Zn₂InAl₂ [I4/mmm, No. 139] | HSE | electronic density of states near the Fermi level (within about 0.2 eV) 0.247 states/eV per atom
CaMn₂As₂ [P-3m1, No. 164], +3% isotropic strain within the (0001) plane | LDA (remark: not the ground state) | electronic density of states near the Fermi level (within about 0.2 eV) 1.293 states/eV per atom | spin polarisation of the electronic states near the Fermi level -42.22 % | maximum spin magnetic moment on a single atom 3.828 μB